delafossite LaCuO2 in R-3m, temperature: 300 by Boltzmann equation in PET-MAD (on a structure that the potential relaxed and DFT didn't) -> lattice thermal conductivity along the least conductive direction at 300 K (BTE, machine-learned potential) 13.4 W m⁻¹ K⁻¹, isotropic average of κ_l at 300 K in the absence of isotopic disorder (MLFF-based Boltzmann transport calculation) 14.10 W m⁻¹ K⁻¹, mode-averaged relative phonon linewidth ⟨Γ/ω⟩ (MLFF + BTE, 300 K) 2.7 %, phonon mean free path at 50% cumulative lattice thermal conductivity at 300 K (BTE, machine-learning potential) 133.8 nm